According to DFT (PBEsol), AgCoSc2 (P4/mmm, tetragonal) has a N(E) within ~0.2 eV of E_F of 0.707 states/eV per atom, an average v_F of 3.941 10⁵ m/s, a degree of spin polarisation around E_F of 2.32 % and a largest local spin magnetic moment μ_spin of 0.548 μB.
According to DFT (PBEsol), AuCuIn4 (P4/mmm) (+1% biaxial strain in the (110) plane) has a N(E) within ~0.2 eV of E_F of 0.338 states/eV per atom, an elastic strain energy of 1.367 meV atom⁻¹ and an avg. in-plane stress (+ = tension) of 1.067 GPa.
At the HISS level, La2OsPd (Amm2, orthorhombic) shows a N(E) within ~0.2 eV of E_F of 0.313 states/eV per atom and an average v_F of 5.163 10⁵ m/s.
At the hybrid DFT (HSE06) level, InLu2OZr (P4/mmm, tetragonal) shows a N(E) within ~0.2 eV of E_F of 0.521 states/eV per atom.
According to DFT (r2SCAN), CuNb (Pmmn, orthorhombic) has a N(E) within ~0.2 eV of E_F of 0.534 states/eV per atom, an average v_F of 4.038 10⁵ m/s, a direction-averaged Drude plasma frequency of 4.324 eV and a directionally averaged resistivity–mean free path product of 12.41 10⁻¹⁶ Ω m².
According to HSE12s, Nb6Ga2C (P4/mmm) has a N(E) within ~0.2 eV of E_F of 0.451 states/eV per atom.
According to HISS, ordered Ta0.5Nb0.5Au4 (Cmmm, orthorhombic) has a N(E) within ~0.2 eV of E_F of 0.323 states/eV per atom.
According to DFT (r2SCAN), Cr3N (P-6m2) (on the lattice of Co3N) has a N(E) within ~0.2 eV of E_F of 1.217 states/eV per atom and an average v_F of 2.175 10⁵ m/s.
According to hybrid DFT (HSE06), ordered TaZrGe0.5Si0.5 (P4mm, tetragonal) has a N(E) within ~0.2 eV of E_F of 0.509 states/eV per atom.
At the r2SCAN+SOC level, Sc3AgZn3Si2 (P-62m) shows a N(E) within ~0.2 eV of E_F of 0.236 states/eV per atom.
According to TM, ordered In0.6Al0.4As0.8Sb0.2 (R3m, rhombohedral) (with the lattice vectors of Ga3Al2As4Sb) has a N(E) within ~0.2 eV of E_F of 0.071 states/eV per atom.
According to DFT (r2SCAN), CuMo3 (P2/m, monoclinic) (with the lattice vectors of Mo3Ag) has a N(E) within ~0.2 eV of E_F of 0.752 states/eV per atom and an average v_F of 3.745 10⁵ m/s.
According to DFT (r2SCAN), S2Se4Ti3 (P-3m1, trigonal) (with the lattice vectors of Ge3S2Se4) has a N(E) within ~0.2 eV of E_F of 0.226 states/eV per atom.
At the PBEsol+U+SOC level, CaPtSn2Si (I4mm) shows a N(E) within ~0.2 eV of E_F of 0.258 states/eV per atom.
At the DFT-LDA level, AsNi5Si (P4/mmm, tetragonal) (uniaxial strain ε = +0.5% along [001]) shows a N(E) within ~0.2 eV of E_F of 0.566 states/eV per atom.
According to DFT-LDA, GeSc3Se2 (Immm, orthorhombic) (uniaxial strain ε = +1.5% along [100]) has a N(E) within ~0.2 eV of E_F of 0.360 states/eV per atom, an elastic strain energy of 1.705 meV atom⁻¹ and a σ (uniaxial, tension positive) of 1.849 GPa.
According to DFT (PBEsol), CuF2O2Pb2 (I4/mmm, tetragonal) (with the lattice vectors of Ba2CuO2F2) has a N(E) within ~0.2 eV of E_F of 0.137 states/eV per atom.
At the hybrid DFT (HSE06) level, ordered TaW0.5Mo1.5 (P4/mmm, tetragonal) shows a N(E) within ~0.2 eV of E_F of 0.383 states/eV per atom.
At the WC level, Ag3Hg2 (C2/m, monoclinic) shows a N(E) within ~0.2 eV of E_F of 0.262 states/eV per atom.
At the MS2 level, Al2HfZn3 (P4/mmm, tetragonal) shows a N(E) within ~0.2 eV of E_F of 0.406 states/eV per atom.
According to SCAN, ZrIrNiSi2 (I-4m2) (on the lattice of ZrCoNiSi2) has a N(E) within ~0.2 eV of E_F of 0.510 states/eV per atom.
According to DFT-LDA, Al2AsBi4Ga3 (Imm2, orthorhombic) has a N(E) within ~0.2 eV of E_F of 0.078 states/eV per atom.
According to DFT (PBEsol), Mo2S5SeTi (Cm, monoclinic) (with the lattice vectors of Hf2TiS5Se) has a N(E) within ~0.2 eV of E_F of 0.448 states/eV per atom.
At the rVV10 level, ordered Zr0.5Ti0.5Te2 (P2/m, monoclinic) (+1.8% shear, axes [010] and [100]) (remark: doubtful) shows a N(E) within ~0.2 eV of E_F of 0.382 states/eV per atom.